DFT results

Compound, Case, Functional, Remark, Biaxial strain of the α-In2Se3-type Ga2S3 layer [%], Magnitude of the electrostatic potential step across a lone α-In2Se3-type Ga2S3 layer on this lattice [V], in-plane strain εxx = εyy of the SnS2 layer [%]
monolayer of SnS2 atop a polar Ga2S3 monolayer isostructural with α-In2Se3, "1×1 on 1×1 cells, the polar layer strained to fit", r2SCAN+rVV10, not checked against measurements, 1.74, 1.543, 0.00